First-principles data

Within r²SCAN, NiTiZn3 (P4/nmm) is found to have an average volume per atom of 14 Å³ per atom.

Within r²SCAN, FLi4O4V (P21) is found to have an average volume per atom of 10 Å³ per atom.

Within r2SCAN+rVV10, As3Ga5S3 (Pmm2) is found to have an average volume per atom of 22 Å³ per atom.

NO3Ti4 (Pm-3m) was studied in r²SCAN, where its average volume per atom equals 10 Å³ per atom.

MgSb2O4 (P42/mbc) was studied in HSE, where its average volume per atom equals 15 Å³ per atom.

Within r²SCAN, Ge2MoSc2 (P4/mbm) is found to have an average volume per atom of 18 Å³ per atom.

Within r2SCAN+rVV10, BiCaMg (Pnma) is found to have an average volume per atom of 28 Å³ per atom.

kesterite Cu2SiTe4Zn was studied in r²SCAN, where its average volume per atom equals 27 Å³ per atom.

ordered GaTe0.75S0.25 (P63mc) was studied in r2SCAN+rVV10, where its average volume per atom equals 28 Å³ per atom.

NaSe4Sn3 (Cmmm) was studied in r2SCAN+rVV10, where its average volume per atom equals 25 Å³ per atom.